With HSE06, we obtain for the P–Mg complex (P_Si–Mg_Si) in alpha-quartz SiO2 (P3221) (charge 0, spin 1/2, about C1 symmetry, nucleus: O with 1 Si at 1.56 Å and 1 Mg at 1.83 Å, 3.05 Å from the atom with the most spin) (remark: HSE06, which gave the structure, may spread the hole too far) a ¹⁷O isotropic hyperfine coupling constant of -1.62 MHz, an axial component of the ¹⁷O hyperfine tensor, (A∥ − A_iso)/2 of -4.69 MHz, a ¹⁷O quadrupole coupling constant of -2.44 MHz, an EFG asymmetry parameter η of 0.37, a Voronoi spin population of the atom of 0.027 electrons and an integrated p spin density inside the atomic PAW sphere of 0.024 electrons.